Simulation summary

Crystal	Symmetry	System	Theory	Remark	Result
single Ru impurity in phosphosilicate glass at 1 P : 8 Si	-	charge q = +2, E_F − E_VBM = E_g/2, mean of the per-cell minimum-energy sites	r2SCAN	not checked against measurements; the glass is a bond-switching model	E_sol (ref. bulk Ru) 5.60 eV; E_sol vs. isolated Ru atom -0.68 eV
amorphous TiO2	-	one He atom, at one cell's lowest site, centred 2.32 Å from the nearest atom of the undisturbed glass, closest contact He to O 2.40 Å	r2SCAN+rVV10	not checked against measurements; a learned potential made the glass	solution energy E_sol (gas-phase reference, negative = bound) 0.15 eV; ZPE term in the dissolution energy 0.05 eV
Ti2N	P42/mnm, No. 136	point defect Ag_Ti, chemical potentials bounded by the elemental phases or spontaneous vacancy formation, competing compounds not considered	RPBE on r2SCAN geometries	not checked against measurements	heat of solution of bulk silver at the Ti-rich limit 3.98 eV; heat of solution of bulk silver at the N-rich limit 2.21 eV
Ta2N	P-31m, No. 162	point defect Si_N, energetically preferred inequivalent site, rich-limit μ set by the bulk elements or by vacancies forming spontaneously, secondary compounds excluded	r2SCAN	not checked against measurements	heat of solution of bulk silicon at the Ta-rich limit 2.07 eV; heat of solution of bulk silicon at the N-rich limit 5.15 eV
hydrogenated amorphous silicon nitride (a-SiN:H, 20 at.% H, Si44N62H26 supercell)	-	one Kr atom, at the minimum-energy site of one simulation cell, centre 2.78 Å from the closest atom of the guest-free glass, closest contact Kr···H = 2.79 Å	PBE0-D3(BJ) on r2SCAN+rVV10 geometries	not checked against measurements; the glass is a bond-switching model	solution energy E_sol (gas-phase reference, negative = bound) -0.42 eV
an extra Ru atom in amorphous Zn2SiO4	-	charge +2, Fermi level at mid-gap, mean over cells' lowest sites	r2SCAN+rVV10 on r2SCAN geometries	not checked against measurements; a learned potential made the glass	E_sol (ref. bulk Ru) 2.00 eV; E_sol vs. isolated Ru atom -4.67 eV
Mg_i in Si-rich a-SiN:H with 13 at.% H	-	charge q = +1, E_F − E_VBM = E_g/2, mean of the per-cell minimum-energy sites	HSE06 on r2SCAN geometries	not checked against measurements; the glass is a bond-switching model; charge or spin leaves the guest in some cells; the glass settled further in some cells; the guest binds to a flaw of the glass in some cells	E_sol vs. isolated Mg atom -0.33 eV
Ca_i in a-SiN:H ([H] = 20 at.%)	-	charge q = +2, E_F − E_VBM = E_g/2, mean of the per-cell minimum-energy sites	DD-PBE0 on r2SCAN geometries	not checked against measurements; the glass is a bond-switching model; the guest binds to a flaw of the glass in some cells	E_sol vs. isolated Ca atom -3.52 eV
Al3Sc	Pm-3m, No. 221	point defect O_i, lowest-energy site, O coordinated by 3 Al and 1 Sc, O from H2O with H2 as by-product	r2SCAN	not checked against measurements	E_sol (no ZPE) -0.58 eV; heat of solution with zero-point correction -0.79 eV
Ru	P63/mmc, No. 194	point defect Mo_Ru	r2SCAN	not checked against measurements	dissolution energy of Mo, referenced to bulk Mo -0.24 eV
TiAl3	I4/mmm, No. 139	point defect W_Al, energetically preferred inequivalent site, rich-limit μ set by the bulk elements or by vacancies forming spontaneously, secondary compounds excluded	PBEsol on r2SCAN geometries	not checked against measurements	heat of solution of bulk tungsten at the Ti-rich limit 0.73 eV; heat of solution of bulk tungsten at the Al-rich limit 1.27 eV
phosphosilicate glass (PSG) with P:Si = 1:8 (Si32P4O74 model)	-	one CO molecule, at the minimum-energy site of one simulation cell, centre 2.76 Å from the closest atom of the guest-free glass, closest contact C···O = 2.68 Å	r2SCAN+rVV10	not checked against measurements; the glass is a bond-switching model	solution energy E_sol (gas-phase reference, negative = bound) -0.29 eV; ZPE term in the dissolution energy 0.04 eV
Mo2C	Pbcn, No. 60	point defect Co_Mo	RPBE on r2SCAN geometries	not checked against measurements	E_sol(Co), μ_Co = E_bulk(Co), μ_Mo = E_bulk(Mo) 1.09 eV
an extra Cu atom in amorphous SiO2 of low density	-	charge +2, Fermi level at mid-gap, mean over cells' lowest sites	r2SCAN	not checked against measurements; the glass is a bond-switching model	E_sol (ref. bulk Cu) 5.33 eV; E_sol vs. isolated Cu atom 1.43 eV
Ni3Si	Pm-3m	F trapped at a vacancy of Ni, F next to 1 Si and 2 Ni, including the vacancy's formation, F taken from HF with release of H2, removed Ni referred to the pure element	r2SCAN+rVV10 on rescaled r2SCAN geometries	not checked against measurements	E_sol (no ZPE) 3.87 eV; energy of solution corrected for zero-point vibrations using r2SCAN frequencies 3.81 eV
Ti5Si3	P63/mcm, No. 193	point defect Ta_Si	PBEsol on r2SCAN geometries	not checked against measurements	E_sol(Ta), μ_Ta = E_bulk(Ta), μ_Si = E_bulk(Si) 3.69 eV
CoSi2	Fm-3m, No. 225	point defect Ti_Co, chemical potentials bounded by the elemental phases or spontaneous vacancy formation, competing compounds not considered	r2SCAN	not checked against measurements	heat of solution of bulk titanium at the Co-rich limit 2.15 eV; heat of solution of bulk titanium at the Si-rich limit 0.92 eV
added Li atom in a-La2O3	-	charge q = +1, E_F − E_VBM = E_g/2, mean of the per-cell minimum-energy sites	r2SCAN	not checked against measurements; a learned potential made the glass; the glass settled further in some cells	E_sol (ref. bulk Li) -1.87 eV; E_sol vs. isolated Li atom -3.45 eV
CoAl	Pm-3m, No. 221	point defect O_i, lowest-energy site, O coordinated by 2 Co and 4 Al, O from H2O with H2 as by-product	r2SCAN	not checked against measurements; run without spin, though r2SCAN would give the crystal moments	E_sol (no ZPE) 2.64 eV; heat of solution with zero-point correction 2.41 eV
TaN	P-6m2	interstitial F, most stable site, F next to 3 Ta and 6 N, F taken from HF with release of H2	r2SCAN	not checked against measurements	E_sol (no ZPE) 3.69 eV; heat of solution with zero-point correction 3.70 eV
TiSi2	Fddd, No. 70	point defect Ge_Si	RPBE on r2SCAN geometries	not checked against measurements	E_sol(Ge), μ_Ge = E_bulk(Ge), μ_Si = E_bulk(Si) 0.33 eV
OsAl	Pm-3m, No. 221	N bound to the Os vacancy, N adjacent to 2 Al and 3 Os, including the cost of creating the vacancy, NH3 as N source with H2 as by-product, elemental reservoir for the removed Os	r2SCAN+rVV10 on rescaled r2SCAN geometries	not checked against measurements	E_sol (no ZPE) 2.87 eV; energy of solution corrected for zero-point vibrations using r2SCAN frequencies 2.46 eV
Tl_i in a-SiN:H ([H] = 20 at.%)	-	charge state 0, averaged over the lowest-energy site in each cell	HSE06 on r2SCAN geometries	not checked against measurements; the glass is a bond-switching model; the guest binds to a flaw of the glass in some cells	E_sol vs. isolated Tl atom 0.01 eV
SiO2 (amorphous, densified)	-	one CO2 molecule, lowest-energy interstitial site of one cell, centre 3.02 Å from the nearest pristine host atom, shortest nonbonded contact O···O 2.68 Å	r2SCAN on r2SCAN+rVV10 geometries	not checked against measurements; the glass is a bond-switching model	solution energy E_sol (gas-phase reference, negative = bound) 0.06 eV
Al	Fm-3m, No. 225	point defect F_i, lowest-energy site, F coordinated by 4 Al, F from HF with H2 released	PBEsol on rescaled r2SCAN geometries	not checked against measurements	E_sol (no ZPE) 0.68 eV; energy of solution corrected for zero-point vibrations using r2SCAN frequencies 0.61 eV
a-C:H with 36 at.% H (modeled as C96H54)	-	one HCl molecule, lowest-energy interstitial site of one cell, centre 2.35 Å from the nearest pristine host atom, shortest nonbonded contact H···H 2.25 Å	r2SCAN on r2SCAN+rVV10 geometries	not checked against measurements; the glass is a bond-switching model; for the intact gas, which may also react with the glass	solution energy E_sol (gas-phase reference, negative = bound) 0.00 eV
Ti2CN	I41/amd, No. 141	point defect Cu_Ti, ordered alloy	r2SCAN	not checked against measurements	E_sol(Cu), μ_Cu = E_bulk(Cu), μ_Ti = E_bulk(Ti) 5.36 eV
Ga2O3 (amorphous)	-	one He atom, at the minimum-energy site of one simulation cell, centre 2.44 Å from the closest atom of the guest-free glass, closest contact He···Ga = 2.46 Å	PBE0-D3(BJ) on r2SCAN+rVV10 geometries	not checked against measurements; a learned potential made the glass	solution energy E_sol (gas-phase reference, negative = bound) 0.27 eV
AlN (amorphous)	-	one H2O molecule, at the minimum-energy site of one simulation cell, centre 2.11 Å from the closest atom of the guest-free glass, closest contact H···N = 1.39 Å	r2SCAN+rVV10	not checked against measurements; a learned potential made the glass; for the intact gas, which may also react with the glass	solution energy E_sol (gas-phase reference, negative = bound) 0.69 eV; ZPE term in the dissolution energy 0.06 eV
MoSi2	I4/mmm, No. 139	point defect Ag_Si, chemical potentials bounded by the elemental phases or spontaneous vacancy formation, competing compounds not considered	optB86b-vdW on r2SCAN geometries	not checked against measurements; may not be converged with the cell's size	heat of solution of bulk silver at the Mo-rich limit 1.99 eV; heat of solution of bulk silver at the Si-rich limit 2.68 eV
organosilicate glass (SiCOH) with one methyl group to each Si (modelled as Si22C22O33H66)	-	one HF molecule, at one cell's lowest site, centred 1.72 Å from the nearest atom of the undisturbed glass, closest contact H to O 1.62 Å	r2SCAN+rVV10	not checked against measurements; the glass is a bond-switching model	solution energy E_sol (gas-phase reference, negative = bound) -0.53 eV; ZPE term in the dissolution energy 0.07 eV
a-SiC:H (42 at.% H, Si40C44H60)	-	one NH3 molecule, lowest-energy interstitial site of one cell, centre 2.8 Å from the nearest pristine host atom, shortest nonbonded contact H···H 2.36 Å	r2SCAN on r2SCAN+rVV10 geometries	not checked against measurements; the glass is a bond-switching model	solution energy E_sol (gas-phase reference, negative = bound) -0.26 eV